| crystal | symmetry | system | method | remark | result |
|---|---|---|---|---|---|
| MgTiO3 | C2/m | +3% biaxial strain in the (001) plane, other dimensions held | rSCAN | - | hole conductivity effective mass (directional harmonic mean) 2.748 mₑ |
| InSc₂AlN₄ | P4̄m2 | (001) in-plane biaxial strain of +0.75% | r2SCAN meta-GGA | doubtful | hole conductivity effective mass (directional harmonic mean) 8.123 mₑ |
| CdAl₄O₇ | C2/c | uniaxial strain ∥ [100]: +2.4% | DFT (PBEsol) | doubtful | hole conductivity effective mass (directional harmonic mean) 1.381 mₑ |
| PbTi2SiO8 | P3m1 | at 4 GPa | rVV10 | doubtful | hole conductivity effective mass (directional harmonic mean) 4.961 mₑ |
| Ba₂LaNbO₆ | C2/m | (010) in-plane biaxial strain of -0.8% | r2SCAN meta-GGA | doubtful | hole conductivity effective mass (directional harmonic mean) 1.608 mₑ |
| B1 strontium monotelluride | - | - | WC | - | hole conductivity effective mass (directional harmonic mean) 0.330 mₑ |
| AsAl₂BN₄ | Pm | (001) in-plane biaxial strain of +1.5% | WC | - | hole conductivity effective mass (directional harmonic mean) 1.338 mₑ |
| ScAgI4 | P2/m | - | PBE+D3(BJ) | - | hole conductivity effective mass (directional harmonic mean) 0.610 mₑ; isotropic shear modulus μ (Hill approximation) 7.88 GPa; E_Hill 20.45 GPa; ν (Hill average) 0.297 |
| Zn₅Ge₃O₈ | Cm | at 1 GPa | rev-vdW-DF2 | doubtful: the gap is so narrow that the bands may be inverted | hole conductivity effective mass (directional harmonic mean) 1.616 mₑ |
| Ga₄N₃Cl₃ | - | atomically thin sheet, uniaxially strained by +2% along a shortest lattice vector, transverse dimensions unchanged | PBE+D3(BJ) | - | hole conductivity effective mass (directional harmonic mean) 2.256 mₑ |
| CaCO3 | Pnma | +1.6% biaxial strain in the (001) plane, other dimensions held | r2SCAN meta-GGA | doubtful | hole conductivity effective mass (directional harmonic mean) 2.939 mₑ |
| HfPtS₄ | P2/m | - | DFT (PBE) | - | hole conductivity effective mass (directional harmonic mean) 0.621 mₑ |
| TlYS2 | R-3m | on the lattice of TlBiS2 | DFT (PBE) | - | hole conductivity effective mass (directional harmonic mean) 0.355 mₑ |
| HfGeSi₄N₈ | I4̄ | uniaxial strain ∥ [001]: +1% | DFT (PBEsol) | doubtful | hole conductivity effective mass (directional harmonic mean) 2.259 mₑ |
| rutile SnO2 | P42/mnm | -3% uniaxial strain along [001] | DFT (PBEsol) | doubtful | hole conductivity effective mass (directional harmonic mean) 1.337 mₑ |
| ScInN₂ | P3m1 | - | DFT (PBEsol) | - | hole conductivity effective mass (directional harmonic mean) 0.408 mₑ; isotropic shear modulus μ (Hill approximation) 117.3 GPa; E_Hill 293.4 GPa; second-order elastic constant C11 383.7 GPa; second-order elastic constant C12 112.9 GPa; second-order elastic constant C13 100.8 GPa |
| CaGaGeH | P3m1 | - | PBE+D3 | - | hole conductivity effective mass (directional harmonic mean) 0.138 mₑ |
| ScGa₂AlO₆ | Cm | - | DFT (PBE) | - | hole conductivity effective mass (directional harmonic mean) 2.977 mₑ |
| Hg₂ZnTe₃ | C2 | uniaxial strain ∥ [100]: -0.5% | DFT-LDA | doubtful | hole conductivity effective mass (directional harmonic mean) 0.503 mₑ |
| zincblende aluminium phosphide | F4̄3m | uniaxial strain ∥ [110]: +2.4% | r2SCAN meta-GGA | - | hole conductivity effective mass (directional harmonic mean) 0.362 mₑ; energy difference ΔE with respect to the unstrained lattice 4.836 meV atom⁻¹; applied uniaxial stress (σ > 0 for tension) 3.116 GPa |
| SnSiC₂ | P3m1 | - | GLLB-SC | - | hole conductivity effective mass (directional harmonic mean) 0.466 mₑ |
| SnSi₃O₈ | P3m1 | at the lattice parameters of GeSi₃O₈ | DFT (PBE) | - | hole conductivity effective mass (directional harmonic mean) 1.925 mₑ |
| PbCaSn2O6 | P4/mmm | - | DFT-LDA | doubtful | hole conductivity effective mass (directional harmonic mean) 1.836 mₑ |
| MgGeO₂ | P4mm | - | optB88-vdW | doubtful | hole conductivity effective mass (directional harmonic mean) 2.105 mₑ |